Simulation summary

With r²SCAN, we obtain for interstitial H near the interface of Al2O3 on Ge(001) (0.2 Å into the Ge from interface 1, the upper (001) face of Ge against Al2O3, bonded to 1 O at charge +1, bonded to 1 Ge at charge -1) (remark: one site in one model; one charge is only metastable; its depth differs with its charge; the same calculation in HSE06 missed its lab check) a transition level above valence band of Ge (+1/-1) of 0.58 eV. Calculations on H_i close to the Ge(001)–SiO2 boundary (distance to interface 2 = 2.4 Å, in a-SiO2, CN(O) = 1 at q = +1, CN(H) = 1 at q = -1) with HSE (remark: one site in one model; one charge is only metastable; the defect moves or rebonds away from this site; this method missed its lab check) yield a transition level above valence band of Ge (0/-1) of -0.14 eV, a transition level below conduction band of Ge (0/-1) of 0.81 eV, a transition level above valence band of amorphous SiO2 (0/-1) of 3.55 eV and a transition level below conduction band of amorphous SiO2 (0/-1) of 3.92 eV. With TASK, we obtain for an O vacancy with added H near the interface of GeO2 on Ge(001) (0.4 Å into the amorphous GeO2 from interface 1) (remark: one site in one model; a metastable level in HSE06; the passivant doesn't stay bonded at the defect; the same calculation in HSE06 missed its lab check) a transition level above valence band of Ge (0/-1) of 0.04 eV.